Simulation summary

Q: What does r2SCAN on HSE06 geometries give for Zr-site Ta neighboring Zr-site Sc in baddeleyite (zirconium dioxide) (charge -1, spin 1/2, about C1 symmetry, nucleus: Sc with 7 O at 2.07 to 2.36 Å, part of the defect, 3.27 Å from the atom with the most spin)?
A: The atomic spin population (Voronoi partitioning) is 0.002 electrons.

Q: What does r2SCAN+rVV10 give for the ligand transfer F* + SiF2Cl2 → Cl* + SiF3Cl, which hands Cl to a top Hf atom (originally bonded to 5 F and 3 O) on HfO$_2$($\bar{1}$11) (monoclinic, fluorinated surface, 18.3 F/nm²) (lateral cell area of 1.31 nm²) (remark: this method missed its lab check on barriers; the barrier may be largely the molecule's release from another site; the starting site has a lower form; the surface is metastable, as it has a lower form)?
A: The energy barrier from the adsorbed state is 1.08 eV, the transition state energy with respect to the separated reactants is 0.53 eV and the E$_a$,rev (from the adsorbed products) is 0.64 eV.

Q: What does PBEsol give for atomic site-swapping disorder in Zr$_4$Al$_3$ (P6/mmm) (S$_{LRO}$ = 0.75, versus 1 for the ordered crystal and 0 for random site occupancy)?
A: The density ρ is 5.43 g/cm^3 and the volume change relative to the perfect crystal with the same number of lattice sites (uncertainty at least 0.5 percentage points) is 1.1 %.

Q: What does HSE06 give for a missing As atom neighboring Ga-site Be in gallium arsenide (GaAs) (charge -1, spin 1/2, about Cs symmetry, nucleus: As with 4 Ga at 2.45 to 2.49 Å, 2.49 Å from the atom with the most spin) (remark: this charge is never the stable one)?
A: The quadrupole coupling constant e²qQ/h of ⁷⁵As is 22.3 MHz, the EFG asymmetry (V$_{xx}$ − V$_{yy}$)/V$_{zz}$ is 0.56, the atomic spin population (Voronoi partitioning) is 0.057 electrons, the N$_s$↑ − N$_s$↓ in the atom's PAW sphere is 0.006 electrons, the p-projected spin magnetization within the atom's PAW sphere is 0.022 electrons and the d-projected spin magnetization within the atom's PAW sphere is 0.002 electrons.

Q: What does HSE06 give for Hf-site Ta neighboring Hf-site Ga in ordered Hf$_{0.5}$Zr$_{0.5}$O$_2$ (Pc) (polar orthorhombic phase, Hf and Zr in alternate (001) planes, charge -1, spin 1/2, about C1 symmetry, nucleus: Ta with 7 O at 1.98 to 2.33 Å, part of the defect and with the most spin) (remark: transition-metal guests' couplings missed their lab check; much of the isotropic part may be the PAW potential's error; the PAW potential made test molecules' isotropic parts too large; the orbital term is left out, and may be large; the isotropic part lacks core polarization; in a test radical the isotropic part was over 25% off the all-electron value)?
A: The smallest-magnitude principal value of the ¹⁸¹Ta hyperfine coupling tensor is -375 MHz, the principal ¹⁸¹Ta HFCC (second largest in magnitude) is -408 MHz and the ¹⁸¹Ta hyperfine tensor principal value of largest magnitude is -620 MHz.

Q: What does HSE06 on r2SCAN geometries give for an O atom (bonded to 2 Ga and 1 Zn; 3.46 Å from the defect) at interstitial H (charge -1; as H on metal; nearest metals Zn at 1.7 Å, Zn at 1.7 Å, Ga at 3.1 Å, Ga at 3.2 Å and Ga at 3.4 Å) in amorphous gallium zinc oxide with an atomic Ga:Zn ratio of 1:1 (remark: such values missed their lab check; a learned potential made the glass; usually not the lowest form at this charge; the sign means little, as η is near 1)?
A: The ¹⁷O quadrupole coupling constant (C_Q) is -4.60 MHz.

Q: What does HSE06 on r2SCAN geometries give for an O atom (bonded to 3 In; 3.12 Å from the defect) at an O vacancy holding one H (charge +1; as H on metal; the missing O was bonded to 2 In and 2 Ga; nearest metals Ga at 1.8 Å, Ga at 2.1 Å, In at 2.5 Å, In at 2.6 Å and In at 3.6 Å) in amorphous multicomponent oxide with In, Ga and Zn cations in a mole ratio of 3:2:1 (remark: such values missed their lab check; a learned potential made the glass)?
A: The ¹⁷O quadrupole coupling constant (C_Q) is 6.83 MHz.

Q: What does HSE06 give for Ge-site Be in α-germanium selenide (Pnma)?
A: The only stable charge state q is 0.00 e.

Q: What does PBE0-D3(BJ)//ωB97X-D3(BJ) give for the gas-phase dissociative ionization e⁻ + Se(OH)(OtBu) → Se(OtBu)⁺ + OH + 2 e⁻ (remark: not checked against measurements)?
A: The thermochemical threshold at 0 K is 10.92 eV.

Q: What does rev-vdW-DF2 give for the band of the symmetric La-O stretch of OH bonded to La (one mode per cell) at the reacting site before the step La-O-H* + Hf(NMe2)4 → La-O-Hf(NMe2)3* + HNMe2 (earlier: LaCp3 binds at O-H and loses Cp as CpH, then H2O replaces the grafted group's Cp with OH, releasing CpH (twice)) on α-cristobalite SiO$_2$(101) surface with 4.9 single silanol groups per nm² (lateral cell size 1.6 nm²) (remark: other bonds also changed, which the equation doesn't show)?
A: The average length of the bonds undergoing the stretching vibration is 2.229 Å.

Task: estimate the rev-vdW-DF2 result for the reaction chd* → cyclo[CH2CHCHCHCHCH]* + H* on Ir(111) precovered with 3.1 acac per nm² (1.61 nm² cell, acac: acetylacetonate, chd: 1,3-cyclohexadiene) (remark: this method missed its lab check on clean surfaces' barriers; the layer has a lower arrangement that the search missed; the layer rearranges into a higher form than its reference, and a lower one may exist; the search may have missed a lower arrangement of the layer).
Answer: reaction barrier measured from the adsorbed reactant 0.88 eV and apparent activation energy relative to the gas-phase reactant 0.48 eV

Q: What does r2SCAN+rVV10 give for Y$_2$O$_3$(111) (bixbyite phase, fluorinated, 3.1 μ-F/nm²) + 4.1 adsorbed HF/nm² (lateral cell area of 1.94 nm²) (remark: a rebuilt layer, which a real surface needn't reach; from a provisional projection)?
A: The F-Y ICOHP (avg.), added F attached to 3 Y is -2.49 eV and the mean ICOBI per F–Y bond, added F with 3 Y neighbours is 0.25.